With r²SCAN+rVV10, we obtain for single H2O on free-standing 1L 1H-MoS2 (one molecule) with a one-ring hole of three Mo and three S columns (chemisorbed) (remark: one such state, which may not be the lowest) a largest displacement of an atom of the sheet of 0.08 Å, a net spin moment of 0.00 μB, a size of the largest atomic moment that opposes the main one (in its PAW sphere) of 0.44 μB and a size of the largest atomic moment (in its PAW sphere) of 0.44 μB.